Simulation summary

[r2SCAN+rVV10] Ir/AlN(10-10) (single adatom, bare surface), no reaction with the surface (remark: this method missed its lab check): adsorption energy relative to the isolated gas-phase atom (positive = exothermic) = 3.84 eV
[hybrid DFT (HSE06)] Al7BN8 (space group Cm), C on N's site, an ordered alloy, on the 2a site with 1 B + 3 Al neighbours at a mean 1.83 Å (remark: a charge may not be stable; not checked against measurements): zero-phonon line for electron capture in charge state 0 = 3.44 eV, E_rel (e⁻ capture at q = 0) = 1.10 eV, mean energy of the phonons coupled to electron capture by a center of charge 0 = 78 meV, lower bound on the HR factor for electron capture at charge 0 = 14.1, classical barrier for nonradiative electron capture in the 0 charge state = 1.25 eV, peak photon energy emitted if electron capture by the 0 charge state is radiative = 2.34 eV
[ωB97X-D3(BJ)] RuOF4 + H2 → RuH(OH)F4 (addition, gas phase) (remark: spin-contaminated): entropy of activation at 298 K and 1 bar (singlet pathway, from separated reactants) = -114.8 J/(mol K), change in zero-point energy on going from the free reactants to the singlet transition state = 9.6 kJ/mol
[r2SCAN on r2SCAN+rVV10 geometries] gaseous tris(methylcyclopentadienyl)scandium (Sc(MeCp)3), C atom (bonded to 3 H and C; one of 3 alike), isolated molecule: initial-state Bader charge of C (no core hole) = 0.04 e, Bader charge of C with the core hole (hole charge included) = -1.11 e